1. Pd2AlSn (space group #14), uniaxially strained by -0.8% along [001]: BLYP DOS within ~0.4 eV of E_F 0.291 states/eV per atom
2. CoIn2 (space group #70): r²SCAN (remark: doubtful: the average over energy may be far from the value at the Fermi level itself, and can even change the other way) DOS within ~0.4 eV of E_F 0.863 states/eV per atom
3. HfCo2Sn (space group #131), (100)-layered antiferromagnetic order: r²SCAN DOS within ~0.4 eV of E_F 0.486 states/eV per atom, max. atomic spin moment m_s 1.226 μB
4. BaMg6Ag4 (space group #187): vdW-DF-cx DOS within ~0.4 eV of E_F 0.535 states/eV per atom
5. Al6N3As2P (space group #8): r²SCAN DOS within ~0.4 eV of E_F 0.031 states/eV per atom
6. gamma-Nb5Si3: r²SCAN DOS within ~0.4 eV of E_F 0.643 states/eV per atom
7. Hf2NbSnS8 (space group P2/m), -2% uniaxial strain along [001]: r²SCAN+D3(BJ) DOS within ~0.4 eV of E_F 0.268 states/eV per atom, energy difference ΔE with respect to the unstrained lattice 3.656 meV per atom, σ (uniaxial, tension positive) -2.668 GPa
8. Y2NiPdAs2 (space group Pmc21): TASK DOS within ~0.4 eV of E_F 0.299 states/eV per atom
9. WSi2 (space group Pnma), -1.6% biaxial strain in the (001) plane: mBEEF DOS within ~0.4 eV of E_F 0.101 states/eV per atom
10. Ta4CrW3N4 (space group I4mm): v2-sregTM DOS within ~0.4 eV of E_F 0.294 states/eV per atom
11. Yb3Ag2HgGe3 (space group Amm2): r²SCAN (remark: doubtful: the average over energy may be far from the value at the Fermi level itself, and can even change the other way) DOS within ~0.4 eV of E_F 4.482 states/eV per atom
12. TaNbCN (space group #11): r²SCAN DOS within ~0.4 eV of E_F 0.283 states/eV per atom, energy difference ΔE with respect to the C2/m ordered configuration -1.729 meV per atom
13. Ti3MoCo2Si2Ge (space group #38): HSE06 DOS within ~0.4 eV of E_F 0.376 states/eV per atom
14. Sr3Ag2Zn2Sb4 (space group #164), +4.5% [1-100]/[0001] shear strain: r²SCAN DOS within ~0.4 eV of E_F 0.070 states/eV per atom, energy difference ΔE with respect to the unstrained lattice 3.300 meV per atom, tangential stress 0.785 GPa
15. Au2In (space group #62): LDA DOS within ~0.4 eV of E_F 0.284 states/eV per atom
16. Ti8FeCo3In4 (space group #1): r²SCAN+rVV10 DOS within ~0.4 eV of E_F 0.809 states/eV per atom
17. L12 TiPd3 (space group Pm-3m): r²SCAN (remark: doubtful: the average over energy may be far from the value at the Fermi level itself, and can even change the other way) DOS within ~0.4 eV of E_F 0.822 states/eV per atom
18. WRu6Ti5 (space group #65): LDA DOS within ~0.4 eV of E_F 0.835 states/eV per atom
19. Mg2NbO3 (space group #12): vdW-DF-C09 (remark: doubtful: a missing or small moment may come from starting with too little spin, or none) DOS within ~0.4 eV of E_F 0.334 states/eV per atom
20. Au3Ni4 (space group #12), FM state: TM DOS within ~0.4 eV of E_F 1.175 states/eV per atom, spin polarization ratio near the Fermi energy -59.16 %, max. atomic spin moment m_s 0.582 μB
21. CoGa2O6 (space group #58), FM state: BEEF-vdW DOS within ~0.4 eV of E_F 0.474 states/eV per atom, spin polarization ratio near the Fermi energy -82.98 %, max. atomic spin moment m_s 1.061 μB
22. CrTi2NbN4 (space group #8), collinear up-up-down state: OFR2 DOS within ~0.4 eV of E_F 0.428 states/eV per atom, spin polarization ratio near the Fermi energy 2.98 %, max. atomic spin moment m_s 2.347 μB
23. Au8In3Sn (space group #160): LDA DOS within ~0.4 eV of E_F 0.411 states/eV per atom
24. ordered Ga0.625Al0.375Bi (space group #38), fixed Ga5Al3Sb8 cell: PBEsol DOS within ~0.4 eV of E_F 0.063 states/eV per atom
25. NiSb4Te7 (space group #164), P = 4 GPa: WC (remark: doubtful: the average over energy may be far from the value at the Fermi level itself, and can even change the other way) DOS within ~0.4 eV of E_F 0.458 states/eV per atom
26. Ta6O (space group #12), P = 3 GPa: r²SCAN DOS within ~0.4 eV of E_F 0.574 states/eV per atom
27. ordered Mg1.5Cd0.5Hf2Co3 (space group #6): rVV10 DOS within ~0.4 eV of E_F 0.848 states/eV per atom
28. Hf7Rh6 (space group #166): vdW-DF DOS within ~0.4 eV of E_F 0.813 states/eV per atom
29. Pt2Cu4Al9 (space group #164): LDA DOS within ~0.4 eV of E_F 0.247 states/eV per atom
30. LaMn2Si2N (space group Cmmm), +1% uniaxial strain along [100]: PBEsol DOS within ~0.4 eV of E_F 0.692 states/eV per atom, max. atomic spin moment m_s 1.894 μB, energy difference ΔE with respect to the unstrained lattice 1.163 meV per atom, σ (uniaxial, tension positive) 2.688 GPa
31. Nb2VPt (space group P42/mmc), spins alternating (001) planes: PBEsol DOS within ~0.4 eV of E_F 1.101 states/eV per atom, max. atomic spin moment m_s 0.669 μB, energy relative to the ferromagnetically initialized configuration -11.23 meV per V atom
32. Zr2WTi2C5 (space group R-3m), at 16 GPa: HSE06 DOS within ~0.4 eV of E_F 0.167 states/eV per atom